DFT results

With rev-vdW-DF2//r2SCAN+rVV10, we obtain for the reaction Ru(tmm)(CO)3 → Ru(tmm)(CO)2* + CO* (Ru(tmm)(CO)3 = tricarbonyl(trimethylenemethane)ruthenium) at a full inhibitor layer of CF3COOH (bound by CF3COOH → C2O2F3* + ½ H2; 6.3 per nm²) on clean (0001) surface of ruthenium (1.57 nm² cell) (remark: not checked against measurements; a structure isn't fully relaxed; a surface atom is drawn up, over an unknown barrier; its electronic state is in doubt; other bonds change too; the inhibitors move aside, over an unknown barrier; the top may be a constrained point on the way into the layer) a transition-state energy relative to the separated reactants of 5.94 eV and a TS energy on the inhibited surface relative to that on the uninhibited surface, each at its best site of 9.28 eV. Calculations on the reaction Hf(OtBu)4 → C16H35HfO4* + H* (by C-H scission; Hf(OtBu)4 = tetrakis(tert-butoxo)hafnium) at a full inhibitor layer of butylphosphonic acid (bound by BuPO3H2 → PC4H10O3* + ½ H2; 5.4 per nm²) on clean (110) surface of tungsten (1.48 nm² cell) with optB88-vdW//r2SCAN+rVV10 (remark: not checked against measurements; a surface atom is drawn up, over an unknown barrier; from a constrained structure, not a true saddle) yield a transition-state energy relative to the separated reactants of 6.83 eV, an activation barrier relative to the adsorbed state of 8.04 eV and a TS energy on the inhibited surface relative to that on the uninhibited surface, each at its best site of 9.18 eV. Calculations on the reaction O-H* + RuCp2 → O-Ru(C5H5)* + CpH (RuCp2 = bis(cyclopentadienyl)ruthenium) at a full inhibitor layer of butylphosphonic acid (bound by BuPO3H2 + OH* → PC4H10O3* + H2O; 0.7 per nm²) on methylated a-SiO₂ (SiOCH model) with 2.8 Si-CH₃ and 1.4 OH per nm² (1.45 nm² cell) with HSE06-D3(BJ)//r2SCAN+rVV10 (remark: not checked against measurements; one patch of a glass that a learned potential made; the slab may have a lower form) yield a transition-state energy relative to the separated reactants of 1.96 eV, an activation barrier relative to the adsorbed state of 2.81 eV, a TS energy on the inhibited surface relative to that on the uninhibited surface, each at its best site of 0.50 eV, a reaction energy from the separated reactants to the adsorbed products of 1.23 eV and a reaction energy including product desorption, relative to the separated reactants of 2.61 eV. With r2SCAN+rVV10, we obtain for the reaction N-H* + Ru(EtCp)2 → N-Ru(EtCp)* + EtCpH (Ru(EtCp)2 = bis(ethylcyclopentadienyl)ruthenium) at a full inhibitor layer of acetylacetone (enol) (bound by Hacac + NH2* → C5H7O2* + NH3; 3.4 per nm²) on amorphous Si₃N₄, surface groups: 4.3 NH₂/nm² + 4.3 NH/nm² (1.16 nm² cell) (remark: not checked against measurements; from a constrained structure, not a true saddle; its edge-sharing tetrahedra may be unusually reactive; one patch of a glass that a learned potential made; the slab has a lower form) a transition-state energy relative to the separated reactants of 5.71 eV, an activation barrier relative to the adsorbed state of 6.48 eV and a TS energy on the inhibited surface relative to that on the uninhibited surface, each at its best site of 4.10 eV.